Computed values

Within r2SCAN, monoclinic Ge2 Hg1 Te4 Zn1 in C2/m is found to have an average Ge-site bond length (6 nearest neighbors) of 2.965 Å.
monoclinic ordered GeS$_{1.5}$Se$_{0.5}$ in Pm was studied in r2SCAN+rVV10, where its average Ge-site bond length (6 nearest neighbors) equals 2.444 Å.